First-principles data

Calculations on a Nb atom occupying a Zr lattice site in ZrCuSiAs (space group #129) (1 out of 8) with DFT-PBEsol yield an a of 3.623 angstrom, a c of 9.520 angstrom, an average bond length at the dopant site (8 nearest neighbors) of 2.711 angstrom and a volumetric strain based on volume per atom of -0.793 %.

Calculations on LuNaSSe (space group #109) with DFT-r2SCAN yield an a of 5.581 angstrom and a c of 11.58 angstrom.

Calculations on a Hf atom occupying a Ti lattice site in Cr3Si-type Ti3Pt (1 out of 24) with DFT-PBEsol yield an a of 4.996 angstrom, an average bond length at the dopant site (14 nearest neighbors) of 2.935 angstrom and a volumetric strain based on volume per atom of 1.020 %.

With DFT-r2SCAN, we obtain for Ag substituting for Mg in MgCu3S2Se2 (space group P3m1) (1 in 4) an a of 3.796 angstrom, a c of 12.79 angstrom, an average bond length at the dopant site (4 nearest neighbors) of 2.476 angstrom and a volumetric strain based on volume per atom of -0.087 %.

With DFT-PBEsol, we obtain for CoPtGeSi (space group #26) an a of 3.434 angstrom, a b-axis length of 6.044 angstrom, a c of 5.324 angstrom, a volumetric mass density of 10.66 g/cm3, a mean nearest-neighbor separation of 2.315 angstrom and a minimum atomic pair distance r_min of 2.287 angstrom.

Calculations on Ta6In5 (space group #194) with DFT-PBE yield an a of 9.464 angstrom and a c of 5.702 angstrom.

With DFT-PBE, we obtain for an In atom occupying a Cd lattice site in α-CdSO4 (space group #31) (1 out of 4) an a of 6.690 angstrom, a b-axis length of 4.879 angstrom, a c of 4.911 angstrom, an average bond length at the dopant site (6 nearest neighbors) of 2.454 angstrom and a volumetric strain based on volume per atom of 2.480 %.

With DFT-r2SCAN, we obtain for a Nb atom occupying a Ta lattice site in TiTaSi2 (space group #187) (1 out of 9) (remark: doubtful: the cells may differ in a second way, such as a distortion that only some of them made, so their differences needn't come from the stated change) an a of 2.947 angstrom.

Calculations on a P atom occupying an O lattice site (next to 3 Mg and 3 Zn) in MgZnO2 (space group #12) (1 out of 16) with DFT-PBEsol yield an a of 10.17 angstrom, a b-axis length of 3.053 angstrom, a c of 5.300 angstrom, an average bond length at the dopant site (6 nearest neighbors) of 2.346 angstrom and a volumetric strain based on volume per atom of 5.976 %.

With DFT-PBEsol, we obtain for a N atom occupying a C lattice site (site 3 of 6) in SnSi5C6 (space group #156) (doped with 16.7% nitrogen) an a of 3.168 angstrom, a c of 15.34 angstrom, an average bond length at the dopant site (4 nearest neighbors) of 1.890 angstrom and a volumetric strain based on volume per atom of -1.012 %.

Calculations on InGaAl2O6 (space group #8) with DFT-PBE yield an a of 12.49 angstrom, a b-axis length of 3.095 angstrom and a c of 5.948 angstrom.

With DFT-PBEsol, we obtain for HfTi4N5 (space group #71) an a of 3.021 angstrom, a b-axis length of 4.279 angstrom, a c of 15.12 angstrom, a volumetric mass density of 7.479 g/cm3, a mean nearest-neighbor separation of 2.111 angstrom and a minimum atomic pair distance r_min of 2.096 angstrom.